Calculated properties

crystal; space group; functional; remark; result
SnAg2TeS2; Cmc21, no. 36; r2SCAN with spin–orbit coupling; The undoped crystal's own electrons and holes change the coefficient by 10 μV/K or more up to 10¹⁸ per cm³ at 600 K and up to 10¹⁹ at 900 K, and the second set's often at heavier doping and lower temperature too. Those values, of which some even have their sign reversed, hang on the gap, and on giving electrons and holes the same relaxation time. r2SCAN usually makes a gap too narrow. HSE06 gives these bands a gap of 1.06 eV; "intrinsic a-axis conductivity per unit relaxation time (σa/τ) at T = 300 K 4e-05 ×10¹⁸ per Ω m s; intrinsic a-axis conductivity per unit relaxation time (σa/τ) at T = 600 K 0.020 ×10¹⁸ per Ω m s; intrinsic a-axis conductivity per unit relaxation time (σa/τ) at T = 900 K 0.20 ×10¹⁸ per Ω m s; intrinsic b-axis conductivity per unit relaxation time (σb/τ) at T = 300 K 5.4e-05 ×10¹⁸ per Ω m s; intrinsic b-axis conductivity per unit relaxation time (σb/τ) at T = 600 K 0.027 ×10¹⁸ per Ω m s; intrinsic b-axis conductivity per unit relaxation time (σb/τ) at T = 900 K 0.26 ×10¹⁸ per Ω m s"
SnCdSbP; Cc, no. 9; HSE06 with spin–orbit coupling; -; "σ3/τ (undoped, 300 K) 1e-05 ×10¹⁸ per Ω m s; σ3/τ (undoped, 600 K) 0.0077 ×10¹⁸ per Ω m s; σ3/τ (undoped, 900 K) 0.092 ×10¹⁸ per Ω m s"
SnAg2BaSeS3; P1, no. 1; r2SCAN with spin–orbit coupling; The undoped crystal's own electrons and holes change the coefficient by 10 μV/K or more up to 10¹⁸ per cm³ at 900 K, and the second set's often at heavier doping and lower temperature too. Those values hang on the gap, and on giving electrons and holes the same relaxation time. r2SCAN usually makes a gap too narrow. HSE06 gives these bands a gap of 1.21 eV; "σ/τ (undoped, best-conducting axis, 600 K) 0.0049 ×10¹⁸ per Ω m s; σ/τ (undoped, best-conducting axis, 900 K) 0.077 ×10¹⁸ per Ω m s; second-highest principal conductivity over scattering time at 600 K without doping 0.0040 ×10¹⁸ per Ω m s; second-highest principal conductivity over scattering time at 900 K without doping 0.062 ×10¹⁸ per Ω m s; σ3/τ (undoped, 600 K) 0.0023 ×10¹⁸ per Ω m s; σ3/τ (undoped, 900 K) 0.036 ×10¹⁸ per Ω m s"
half-Heusler BiPdLa; -; HSE06 with spin–orbit coupling; -; "electrical conductivity per relaxation time σ/τ of the undoped material at 300 K 0.040 ×10¹⁸ per Ω m s; electrical conductivity per relaxation time σ/τ of the undoped material at 600 K 0.93 ×10¹⁸ per Ω m s; electrical conductivity per relaxation time σ/τ of the undoped material at 900 K 3.2 ×10¹⁸ per Ω m s"
Ag3SiF7; Cm, no. 8; r2SCAN with spin–orbit coupling; "The undoped crystal's own electrons and holes change the coefficient by 10 μV/K or more up to 10¹⁸ per cm³ at 900 K, and the second set's often at heavier doping and lower temperature too. Those values hang on the gap, and on giving electrons and holes the same relaxation time. r2SCAN usually makes a gap too narrow. HSE06 gives these bands a gap of 2.96 eV; The holes are so heavy that they may hop rather than move in bands, which the calculation assumes"; electrical conductivity per relaxation time σ/τ of the undoped material at 900 K 0.00068 ×10¹⁸ per Ω m s
Cs2PdI2Br4; I4/mmm; r2SCAN with spin–orbit coupling; The undoped crystal's own electrons and holes change the coefficient by 10 μV/K or more up to 10¹⁹ per cm³ at 600 K and up to 10²⁰ at 900 K, and the second set's often at heavier doping and lower temperature too. Those values, of which some even have their sign reversed, hang on the gap, and on giving electrons and holes the same relaxation time. r2SCAN usually makes a gap too narrow. HSE06 gives these bands a gap of 1.02 eV; "electrical conductivity per relaxation time σ/τ of the undoped material at 300 K 0.00059 ×10¹⁸ per Ω m s; electrical conductivity per relaxation time σ/τ of the undoped material at 600 K 0.13 ×10¹⁸ per Ω m s; electrical conductivity per relaxation time σ/τ of the undoped material at 900 K 1.1 ×10¹⁸ per Ω m s"
Ba2GeSe4; P21/m, no. 11; r2SCAN with spin–orbit coupling; -; "σ/τ (undoped, best-conducting axis, 900 K) 0.00022 ×10¹⁸ per Ω m s; second-highest principal conductivity over scattering time at 900 K without doping 4.4e-05 ×10¹⁸ per Ω m s; σ3/τ (undoped, 900 K) 1.8e-05 ×10¹⁸ per Ω m s"
ordered MgSnAs0.5P1.5; C2, no. 5; r2SCAN with spin–orbit coupling; -; electrical conductivity per relaxation time σ/τ of the undoped material at 900 K 0.00028 ×10¹⁸ per Ω m s
TiLaAsO2; Cmcm, no. 63; HSE06 with spin–orbit coupling; -; "electrical conductivity per relaxation time σ/τ of the undoped material at 300 K 1.3 ×10¹⁸ per Ω m s; electrical conductivity per relaxation time σ/τ of the undoped material at 600 K 4.7 ×10¹⁸ per Ω m s; electrical conductivity per relaxation time σ/τ of the undoped material at 900 K 9.3 ×10¹⁸ per Ω m s"
CaCu2O4; I41/a; r2SCAN with spin–orbit coupling; "The undoped crystal's own electrons and holes change the coefficient by 10 μV/K or more up to 10¹⁸ per cm³ at 600 K and up to 10¹⁹ at 900 K, and the second set's often at heavier doping and lower temperature too. Those values, of which some even have their sign reversed, hang on the gap, and on giving electrons and holes the same relaxation time. r2SCAN usually makes a gap too narrow; The holes are so heavy that they may hop rather than move in bands, which the calculation assumes"; "electrical conductivity per relaxation time σ/τ of the undoped material at 600 K 0.0013 ×10¹⁸ per Ω m s; electrical conductivity per relaxation time σ/τ of the undoped material at 900 K 0.044 ×10¹⁸ per Ω m s"
TaBaSe3; P63/mmc, no. 194; r2SCAN with spin–orbit coupling; The undoped crystal's own electrons and holes change the coefficient by 10 μV/K or more up to 10²¹ per cm³ at 300 K, up to 10²¹ at 600 K and up to 10²¹ at 900 K, and the second set's often at heavier doping and lower temperature too. Those values, of which some even have their sign reversed, hang on the overlap, and on giving electrons and holes the same relaxation time. r2SCAN can close a real gap; "electrical conductivity per relaxation time σ/τ of the undoped material at 300 K 98 ×10¹⁸ per Ω m s; electrical conductivity per relaxation time σ/τ of the undoped material at 600 K 95 ×10¹⁸ per Ω m s; electrical conductivity per relaxation time σ/τ of the undoped material at 900 K 93 ×10¹⁸ per Ω m s"
As2Se2S; R-3m; r2SCAN with spin–orbit coupling; The undoped crystal's own electrons and holes change the coefficient by 10 μV/K or more up to 10¹⁸ per cm³ at 600 K and up to 10¹⁹ at 900 K, and the second set's often at heavier doping and lower temperature too. Those values hang on the gap, and on giving electrons and holes the same relaxation time. r2SCAN usually makes a gap too narrow. HSE06 gives these bands a gap of 0.80 eV; "intrinsic a-axis conductivity per unit relaxation time (σa/τ) at T = 300 K 2.8e-05 ×10¹⁸ per Ω m s; intrinsic a-axis conductivity per unit relaxation time (σa/τ) at T = 600 K 0.029 ×10¹⁸ per Ω m s; intrinsic a-axis conductivity per unit relaxation time (σa/τ) at T = 900 K 0.43 ×10¹⁸ per Ω m s; c-axis electrical conductivity per relaxation time σ/τ of the undoped material at 300 K 1.2e-05 ×10¹⁸ per Ω m s; c-axis electrical conductivity per relaxation time σ/τ of the undoped material at 600 K 0.012 ×10¹⁸ per Ω m s; c-axis electrical conductivity per relaxation time σ/τ of the undoped material at 900 K 0.17 ×10¹⁸ per Ω m s"
MgSb4Se7; C2/m, no. 12; HSE06 with spin–orbit coupling; -; "σ/τ (undoped, best-conducting axis, 300 K) 1.9e-05 ×10¹⁸ per Ω m s; σ/τ (undoped, best-conducting axis, 600 K) 0.024 ×10¹⁸ per Ω m s; σ/τ (undoped, best-conducting axis, 900 K) 0.35 ×10¹⁸ per Ω m s; second-highest principal conductivity over scattering time at 300 K without doping 1.2e-05 ×10¹⁸ per Ω m s; second-highest principal conductivity over scattering time at 600 K without doping 0.013 ×10¹⁸ per Ω m s; second-highest principal conductivity over scattering time at 900 K without doping 0.18 ×10¹⁸ per Ω m s"
ZnAgAsO4; I-4, no. 82; r2SCAN with spin–orbit coupling; -; "intrinsic a-axis conductivity per unit relaxation time (σa/τ) at T = 900 K 0.0020 ×10¹⁸ per Ω m s; c-axis electrical conductivity per relaxation time σ/τ of the undoped material at 900 K 0.0016 ×10¹⁸ per Ω m s"
Pd3Cs2S4; Fmmm, no. 69; r2SCAN with spin–orbit coupling; The undoped crystal's own electrons and holes change the coefficient by 10 μV/K or more up to 10¹⁸ per cm³ at 900 K, and the second set's often at heavier doping and lower temperature too. Those values hang on the gap, and on giving electrons and holes the same relaxation time. r2SCAN usually makes a gap too narrow. HSE06 gives these bands a gap of 2.35 eV; electrical conductivity per relaxation time σ/τ of the undoped material at 900 K 0.0014 ×10¹⁸ per Ω m s
PtGe2Te2Se2; C2/m, no. 12; HSE06 with spin–orbit coupling; -; "electrical conductivity per relaxation time σ/τ of the undoped material at 300 K 0.00085 ×10¹⁸ per Ω m s; electrical conductivity per relaxation time σ/τ of the undoped material at 600 K 0.11 ×10¹⁸ per Ω m s; electrical conductivity per relaxation time σ/τ of the undoped material at 900 K 0.81 ×10¹⁸ per Ω m s"
AuPb2I7; P-1, no. 2; HSE06 with spin–orbit coupling; -; "σ/τ (undoped, best-conducting axis, 600 K) 0.00017 ×10¹⁸ per Ω m s; σ/τ (undoped, best-conducting axis, 900 K) 0.017 ×10¹⁸ per Ω m s; second-highest principal conductivity over scattering time at 600 K without doping 2.9e-05 ×10¹⁸ per Ω m s; second-highest principal conductivity over scattering time at 900 K without doping 0.0027 ×10¹⁸ per Ω m s; σ3/τ (undoped, 600 K) 1.4e-05 ×10¹⁸ per Ω m s; σ3/τ (undoped, 900 K) 0.0016 ×10¹⁸ per Ω m s"
Zr2TiPd4As4; Pm; HSE06 with spin–orbit coupling; -; "σ/τ (undoped, best-conducting axis, 300 K) 40 ×10¹⁸ per Ω m s; σ/τ (undoped, best-conducting axis, 600 K) 40 ×10¹⁸ per Ω m s; σ/τ (undoped, best-conducting axis, 900 K) 41 ×10¹⁸ per Ω m s; second-highest principal conductivity over scattering time at 300 K without doping 31 ×10¹⁸ per Ω m s; second-highest principal conductivity over scattering time at 600 K without doping 33 ×10¹⁸ per Ω m s; second-highest principal conductivity over scattering time at 900 K without doping 36 ×10¹⁸ per Ω m s"
ordered Cd0.75Zn0.25O; Cmmm, no. 65; r2SCAN with spin–orbit coupling; The undoped crystal's own electrons and holes change the coefficient by 10 μV/K or more up to 10¹⁹ per cm³ at 300 K, up to 10²⁰ at 600 K and up to 10²⁰ at 900 K, and the second set's often at heavier doping and lower temperature too. Those values, of which some even have their sign reversed, hang on the gap, and on giving electrons and holes the same relaxation time. r2SCAN usually makes a gap too narrow. HSE06 gives these bands a gap of 0.92 eV; "c-axis electrical conductivity per relaxation time σ/τ of the undoped material at 300 K 0.25 ×10¹⁸ per Ω m s; c-axis electrical conductivity per relaxation time σ/τ of the undoped material at 600 K 1.8 ×10¹⁸ per Ω m s; c-axis electrical conductivity per relaxation time σ/τ of the undoped material at 900 K 4.5 ×10¹⁸ per Ω m s"
Al4Zr2C5; R-3m, no. 166; r2SCAN with spin–orbit coupling; The undoped crystal's own electrons and holes change the coefficient by 10 μV/K or more up to 10²¹ per cm³ at 300 K, up to 10²¹ at 600 K and up to 10²¹ at 900 K, and the second set's often at heavier doping and lower temperature too. Those values, of which some even have their sign reversed, hang on the overlap, and on giving electrons and holes the same relaxation time. r2SCAN can close a real gap. HSE06 gives these bands no gap; "intrinsic a-axis conductivity per unit relaxation time (σa/τ) at T = 300 K 150 ×10¹⁸ per Ω m s; intrinsic a-axis conductivity per unit relaxation time (σa/τ) at T = 600 K 160 ×10¹⁸ per Ω m s; intrinsic a-axis conductivity per unit relaxation time (σa/τ) at T = 900 K 160 ×10¹⁸ per Ω m s; c-axis electrical conductivity per relaxation time σ/τ of the undoped material at 300 K 24 ×10¹⁸ per Ω m s; c-axis electrical conductivity per relaxation time σ/τ of the undoped material at 600 K 24 ×10¹⁸ per Ω m s; c-axis electrical conductivity per relaxation time σ/τ of the undoped material at 900 K 23 ×10¹⁸ per Ω m s"
tetragonal ZrOS; -; HSE06 with spin–orbit coupling; -; electrical conductivity per relaxation time σ/τ of the undoped material at 900 K 0.00021 ×10¹⁸ per Ω m s
omeiite (OsAs2); Pnnm, no. 58; HSE06 with spin–orbit coupling; -; "intrinsic a-axis conductivity per unit relaxation time (σa/τ) at T = 600 K 0.00013 ×10¹⁸ per Ω m s; intrinsic a-axis conductivity per unit relaxation time (σa/τ) at T = 900 K 0.011 ×10¹⁸ per Ω m s; intrinsic b-axis conductivity per unit relaxation time (σb/τ) at T = 600 K 6e-05 ×10¹⁸ per Ω m s; intrinsic b-axis conductivity per unit relaxation time (σb/τ) at T = 900 K 0.0066 ×10¹⁸ per Ω m s; c-axis electrical conductivity per relaxation time σ/τ of the undoped material at 600 K 0.00012 ×10¹⁸ per Ω m s; c-axis electrical conductivity per relaxation time σ/τ of the undoped material at 900 K 0.012 ×10¹⁸ per Ω m s"
V2PdO6; C2/c, no. 15; HSE06 with spin–orbit coupling; -; electrical conductivity per relaxation time σ/τ of the undoped material at 900 K 2.5e-05 ×10¹⁸ per Ω m s
PrRhC2; Amm2; r2SCAN with spin–orbit coupling; The undoped crystal's own electrons and holes change the coefficient by 10 μV/K or more up to 10²¹ per cm³ at 300 K, up to 10²¹ at 600 K and up to 10²¹ at 900 K, and the second set's often at heavier doping and lower temperature too. Those values, of which some even have their sign reversed, hang on the overlap, and on giving electrons and holes the same relaxation time. r2SCAN can close a real gap; "intrinsic a-axis conductivity per unit relaxation time (σa/τ) at T = 300 K 120 ×10¹⁸ per Ω m s; intrinsic a-axis conductivity per unit relaxation time (σa/τ) at T = 600 K 130 ×10¹⁸ per Ω m s; intrinsic a-axis conductivity per unit relaxation time (σa/τ) at T = 900 K 130 ×10¹⁸ per Ω m s; intrinsic b-axis conductivity per unit relaxation time (σb/τ) at T = 300 K 100 ×10¹⁸ per Ω m s; intrinsic b-axis conductivity per unit relaxation time (σb/τ) at T = 600 K 100 ×10¹⁸ per Ω m s; intrinsic b-axis conductivity per unit relaxation time (σb/τ) at T = 900 K 100 ×10¹⁸ per Ω m s"